First-principles data

[r2SCAN+rVV10] (101) surface of α-cristobalite SiO2 with 4.9 Q³ silanols/nm², gain peak (mostly the C-H stretch of CH bonded to two O) in the infrared difference spectrum (after less before, reacting groups only, field normal to the surface, 20 cm-1 line width) of the step O-HfCl3* + HCOOH → O-HfCl2(O2CH)* + HCl (earlier: HfCl4 binds at O-H and loses Cl as HCl), cell covering 1.6 square nanometres (remark: not checked against measurements; the product may have lower forms): increase in infrared intensity per cell (equivalent single line of the same height) = 3.1 km/mol